DFT results

Crystal  Symmetry  Case  Theory  Remark  Result
Sn2Ge3  Cm  +0.75% biaxial strain in the (001) plane  r²SCAN  -  density of states N(E) averaged over approximately E_F ± 0.2 eV 0.024 states/eV per atom; ΔE vs. the undeformed cell 0.918 meV/atom; mean in-plane stress (negative in compression) 0.833 GPa
SnSi2  I4/mmm  -  r²SCAN  -  calculated density 4.871 g/cm^3; average nearest-neighbor distance 2.605 Å; lattice parameter a 3.405 Å; lattice parameter c 10.28 Å; smallest separation between any tin atom and another atom 2.861 Å
IGZO  R3m  +2.4% biaxial strain in the (0001) plane  PBE  -  volume per atom 12.5 Å^3/atom
Ir3Rh  C2/m  +3.38% shear strain between [100] and [010]  PBE  -  density of states N(E) averaged over approximately E_F ± 0.2 eV 1.033 states/eV per atom; ΔE vs. the undeformed cell 9.132 meV/atom; tangential stress 5.971 GPa
HfZr2TiN4  Pmm2  -2% biaxial strain in the (001) plane  PET-MAD-S 1.6 (machine-learned potential)  -  volume per atom 11.0 Å^3/atom
NiCu2Zn  P4/mmm  -  PBE  -  density of states N(E) averaged over approximately E_F ± 0.2 eV 0.286 states/eV per atom; average Fermi velocity 6.273 10⁵ m/s
TiSe2O6  P21/c  +1.6% biaxial strain in the (001) plane  PBE0  -  calculated E_g^dir 4.743 eV
ZrReS3Te  P3m1  -  LDA  -  density of states N(E) averaged over approximately E_F ± 0.2 eV 0.873 states/eV per atom
InNaO  P4/mmm  -  PBEsol  -  density of states N(E) averaged over approximately E_F ± 0.2 eV 0.222 states/eV per atom
Si3C2Sn  P3m1  -  LAK  -  density of states N(E) averaged over approximately E_F ± 0.2 eV 0.213 states/eV per atom
RuCo7  Amm2  -  PBE  -  formation energy from the elements 0.07 eV per atom
Zn2Ga3AlO8  R-3m  +0.75% biaxial strain in the (0001) plane  PBEsol  doubtful  m_h* (harmonic average over directions) 2.078 mₑ
lead metastannate  R32  -  PBE+D3  -  m_h* (harmonic average over directions) 0.958 mₑ
niobium oxyphosphate  P4/nmm  -1% biaxial strain in the (001) plane  PET-OMat-S (machine-learned potential)  -  lowest zone-centre optic mode frequency (negative when imaginary) 39.14 cm⁻¹
WSSe  -  2D sheet  HSEsol  -  calculated E_g^dir 2.387 eV
AsTaO4  Cmmm  on the lattice of SbTaO4  PBE  -  average nearest-neighbor distance 2.075 Å; avg. NN distance at the As site (6 neighbors) 2.254 Å